Nb2Se3S3 (Pm); PBE; volumetric mass density 4.91 g/cm³; signed distance to the hull of all other phases (positive above) 53 meV per atom; atomisation energy per atom 4.60 eV per atom; DOS at EF 0.30 per eV per atom
rhombohedral BaSrPt (R3m); r²SCAN; volumetric mass density 5.50 g/cm³; signed distance to the hull of all other phases (positive above) 23 meV per atom; atomisation energy per atom 3.87 eV per atom; DOS at EF 0.38 per eV per atom
tetragonal Tl3Ag2Te6 (I4/mmm); r2SCAN+rVV10; volumetric mass density 7.69 g/cm³; atomisation energy per atom 2.76 eV per atom; DOS at EF 0.396 per eV per atom
trigonal Bi2Po2Te (P-3m1); r2SCAN+D4; calculated energy band gap 0.44 eV
CaRhH2 (P4/mmm); PBEsol; logarithmic average phonon frequency ω_log 35.4 meV; electron–phonon coupling constant times mean square phonon energy 1062 meV²
orthorhombic Hf2TcIr (Amm2); r²SCAN; formation energy from the elements -0.48 eV per atom
cubic Pb2La2O7 (Fd-3m); r2SCAN, averaged at 300 K; avg. mh* 2.12 m0
ilmenite-type ZnGeO3 (R-3); DD-r2SCANH with spin-orbit coupling; bandgap difference (lowest direct − fundamental, DD-r2SCANH) 0.18 eV
CsBrF2 (P4/mmm); r2SCAN+rVV10; V/N 25.6 Å^3/atom
rhombohedral SbPI6 (R3); r2SCAN+rVV10; magnetic moment 0.00 μ_B/atom
BaTe (Cmcm); HSE06; calculated energy band gap 1.97 eV
monoclinic Cd5Te4Cl2 (C2/c); G₀W₀@r2SCAN (with r2SCAN's spin-orbit coupling added); calculated direct QP gap (G₀W₀+SOC) 1.90 eV; calculated difference between the direct and fundamental band gaps (G0W0+SOC) 0.00 eV
orthorhombic La3FeN4 (Pmmm); r²SCAN; formation energy from the elements -1.28 eV per atom
orthorhombic CaGeN2 (Pna2_1); HSE06; calculated energy band gap 4.24 eV
CaWO4 (I41/a); r2SCAN, of the electrons alone, at long wavelengths; refractive index n 1.899; optical anisotropy Δn 0.011; vs measured: refractive index 1.94 (at 420 nm), size of the birefringence 0.016 (scheelite, at 589 nm, natural)
Ra2PdH4 (P-3m1); r²SCAN; volumetric mass density 6.75 g/cm³; atomisation energy per atom 2.77 eV per atom